Simulation summary

Within r2SCAN+rVV10, wurtzite ZnO with Mg on 66.7% of the cation sites ((0001) film at +2% biaxial strain, one quasi-random Mg32Zn16O48 cell, lowest unconstrained path found for polarization reversal in 48 formula units) is found to have a transition-state cell volume normalized per cation site of 21.05 Å³, a c/a at the transition state of 1.325 and a theoretical band gap E_g (at the transition state) of 2.89 eV.
polar orthorhombic (Pca21) ZrO2 with Gd on 3.12% of the cation sites, Sc on 3.12% of the cation sites and compensating vacancies on 1.56% of the O sites (stress-free, one quasi-random Zr30GdScO63 cell, uniform polarization reversal through the tetragonal structure) was studied in r2SCAN+rVV10 (remark: 4f levels left out), where its transition-state cell volume normalized per cation site equals 34.12 Å³ and its theoretical band gap E_g (at the transition state) equals 4.09 eV.
the noncentrosymmetric orthorhombic Pca2₁ polymorph of ZrO2 ((001) film, ε_xx = ε_yy = +1%, lowest unconstrained switching pathway found, 32 f.u. switched) was studied in r2SCAN+rVV10, where its transition-state cell volume normalized per cation site equals 34.34 Å³ and its theoretical band gap E_g (at the transition state) equals 4.45 eV.
non-polar orthorhombic (Pbcn) HfO2 with Ca on 3.12% of the cation sites and compensating vacancies on 1.56% of the O sites (clamped to the polar phase's (001) plane at -3% biaxial strain, in its own lowest orientation, one quasi-random Hf31CaO63 cell) was studied in r2SCAN+rVV10, where its cell volume divided by the number of cation sites equals 35.72 Å³ and its mean in-plane stress (tensile positive) equals -6.6 GPa.
wz-AlN:Ca,Ti with 4.17% Ca and 4.17% Ti as percentages of all cation sites (σ = 0, Al44Ca2Ti2N48 SQS (one configuration), homogeneous P reversal, wurtzite → h-BN-like → inverted wurtzite) was studied in r2SCAN+rVV10, where its transition-state cell volume normalized per cation site equals 20.21 Å³, its c/a at the transition state equals 1.299 and its theoretical band gap E_g (at the transition state) equals 1.96 eV.
t-phase HfO2 (space group P42/nmc) with 6.25 cation% Si (epitaxial constraint: polar phase (001), biaxial strain -3%, orientation of lowest energy for this phase, 1 SQS, Hf30Si2O64) was studied in r2SCAN+rVV10 (remark: the tetragonal cell is distorted, and is tetragonal only on average), where its cell volume divided by the number of cation sites equals 32.46 Å³ and its mean in-plane stress (tensile positive) equals -7.6 GPa.
polar orthorhombic (Pca21) ZrO2 with Ge on 6.25% of the cation sites (clamped to the polar phase's (111) plane at -1% biaxial strain, in its own lowest orientation, one quasi-random Zr30Ge2O64 cell) was studied in r2SCAN+rVV10, where its cell volume divided by the number of cation sites equals 33.44 Å³ and its mean in-plane stress (tensile positive) equals -4.0 GPa.
Within r2SCAN+rVV10, layered hexagonal AlN alloyed with Mg and Ta (16.7% and 8.33% of the cation sublattice, respectively), flat layers imposed (epitaxially strained to the (0001) plane of the wurtzite phase at 0% biaxial strain, single Al36Mg8Ta4N48 SQS) is found to have a cell volume divided by the number of cation sites of 19.39 Å³, an axial ratio c/a of 1.393 and a mean in-plane stress (tensile positive) of -30.4 GPa.
Within r2SCAN+rVV10, layered hexagonal (held flat) Al0.67Sc0.33N with Y on 8.33% of the cation sites (clamped to the wurtzite phase's (0001) plane at -1% biaxial strain, one quasi-random Al28Sc16Y4N48 cell) is found to have a cell volume divided by the number of cation sites of 21.70 Å³, an axial ratio c/a of 1.403 and a mean in-plane stress (tensile positive) of -28.4 GPa.
ZrO2:Sc (Pca2₁, 6.25% cation-site substitution, 1.56% of O sites vacant for charge balance) ((001) layer under equibiaxial strain of -1%, one Zr30Sc2O63 special quasi-random cell, domain-wall-free switching through Pbcm with oxygen displaced across the cation layers) was studied in r2SCAN+rVV10, where its transition-state cell volume normalized per cation site equals 32.93 Å³ and its theoretical band gap E_g (at the transition state) equals 3.66 eV.
Within r2SCAN+rVV10, Ti-doped zinc-blende GaN (12.5% of cation sites) with 4.17% compensating cation vacancies (zero pressure, one Ga40Ti6N48 SQS) is found to have a cell volume divided by the number of cation sites of 22.85 Å³.
scandium-doped wurtzite AlN (25% of cation sites) ((0001) layer under equibiaxial strain of -1%, one Al36Sc12N48 special quasi-random cell, domain-wall-free polarity inversion through the h-BN-like layered structure) was studied in r2SCAN+rVV10, where its transition-state cell volume normalized per cation site equals 19.86 Å³, its c/a at the transition state equals 1.416 and its theoretical band gap E_g (at the transition state) equals 2.03 eV.
Within r2SCAN+rVV10, the monoclinic P21/c phase of Hf0.5Zr0.5O2 with 1.56% uncompensated vacancies on the O sublattice (epitaxial constraint: polar phase (001), biaxial strain 0%, orientation of lowest energy for this phase, 1 SQS, Hf16Zr16O63) is found to have a cell volume divided by the number of cation sites of 34.31 Å³ and a mean in-plane stress (tensile positive) of -0.8 GPa.
Within r2SCAN+rVV10, polar o-Hf0.5Zr0.5O2 co-doped on the cation sublattice with La (6.25%) and Ta (6.25%) (cell relaxed to zero stress, single Hf14Zr14La2Ta2O64 SQS, all units switched together via the tetragonal structure) is found to have a transition-state cell volume normalized per cation site of 34.22 Å³ and a theoretical band gap E_g (at the transition state) of 4.29 eV.
layered hexagonal (held flat) GaN (clamped to the wurtzite phase's (0001) plane at -2% biaxial strain) was studied in r2SCAN+rVV10, where its cell volume divided by the number of cation sites equals 22.19 Å³, its axial ratio c/a equals 1.698 and its mean in-plane stress (tensile positive) equals -33.2 GPa.
polar o-HfO2 co-doped on the cation sublattice with Lu (3.12%) and Nb (3.12%) (stress-free, single Hf30LuNbO64 special quasirandom structure, collective polarization reversal through the Pbcm intermediate with oxygen crossing the cation planes) was studied in r2SCAN+rVV10, where its transition-state cell volume normalized per cation site equals 32.34 Å³ and its theoretical band gap E_g (at the transition state) equals 3.70 eV.
Al-doped monoclinic HfO2 (P21/c) with Al on 6.25% of cation sites and charge-compensating vacancies on 1.56% of O sites (epitaxial constraint: polar phase (001), biaxial strain -3%, orientation of lowest energy for this phase, 1 SQS, Hf30Al2O63) was studied in r2SCAN+rVV10, where its cell volume divided by the number of cation sites equals 32.69 Å³ and its mean in-plane stress (tensile positive) equals -13.0 GPa.
AlN (wurtzite), In content 25% of all cation sites, adjacent basal planes filled in turn by In (no applied stress or strain, modeled with an Al36In12N48 cell) was studied in r2SCAN+rVV10, where its cell volume divided by the number of cation sites equals 23.15 Å³, its axial ratio c/a equals 1.634 and its mean dimensionless internal parameter, u equals 0.3741.
the tetragonal (P42/nmc) phase of HfO2 doped with Mg on 9.38% of cation sites, with 4.69% of the O sites vacant for charge compensation (zero pressure, one Hf29Mg3O61 SQS) was studied in r2SCAN+rVV10 (remark: the tetragonal cell is distorted, and is tetragonal only on average; nearer to cubic than to tetragonal), where its cell volume divided by the number of cation sites equals 32.62 Å³.
Within r2SCAN+rVV10, lutetium-doped wurtzite Al0.83Sc0.17N (2.08% of cation sites) (fully relaxed, one Al39Sc8LuN48 SQS, lowest unconstrained polarization switching pathway found for 48 f.u.) is found to have a transition-state cell volume normalized per cation site of 22.45 Å³, a c/a at the transition state of 1.573 and a theoretical band gap E_g (at the transition state) of 3.80 eV.
tetragonal (P42/nmc) ZrO2 with Bi on 12.5% of the cation sites and compensating vacancies on 3.12% of the O sites (stress-free, one quasi-random Zr28Bi4O62 cell) was studied in r2SCAN+rVV10, where its cell volume divided by the number of cation sites equals 34.49 Å³.
halite-type Al0.67Sc0.33N with lanthanum replacing 16.7% of the host cations (zero pressure, one Al24Sc16La8N48 SQS) was studied in r2SCAN+rVV10, where its cell volume divided by the number of cation sites equals 22.95 Å³.
AlN in the NaCl (B1) structure containing 12.5% magnesium and 4.17% molybdenum on the metal sites (zero pressure, one Al40Mg6Mo2N48 SQS) was studied in r2SCAN+rVV10, where its cell volume divided by the number of cation sites equals 17.07 Å³.
Within r2SCAN+rVV10, polar orthorhombic (Pca21) HfO2 with Sr on 3.12% of the cation sites and compensating vacancies on 1.56% of the O sites (clamped to the polar phase's (001) plane at -3% biaxial strain, in its own lowest orientation, one quasi-random Hf31SrO63 cell) is found to have a cell volume divided by the number of cation sites of 32.83 Å³ and a mean in-plane stress (tensile positive) of -5.1 GPa.